When the Bi_{Si}–Zn_{Si} center in diamond cubic silicon (in the q = -1 charge state) is calculated with r²SCAN (remark: such values missed their lab check; one k-point can split like atoms by about 0.3 eV; the frozen core may make Si's shifts 10 to 20% too large), the average change in silicon 2p binding energy from its perfect-crystal value for 3 atoms 2.8 Å from the defect center (initial-state approximation) is -0.94 eV, the average change in silicon 2p binding energy from its perfect-crystal value for 3 atoms 3.4 Å from the defect center (initial-state approximation) is -0.15 eV, the average change in silicon 2p binding energy from its perfect-crystal value for 2 atoms 4.0 Å from the defect center (initial-state approximation) is -0.34 eV, the average change in silicon 2p binding energy from its perfect-crystal value for 5 atoms 4.2 Å from the defect center (initial-state approximation) is -0.21 eV and the average change in silicon 2p binding energy from its perfect-crystal value for 3 atoms 4.6 Å from the defect center (initial-state approximation) is -0.39 eV.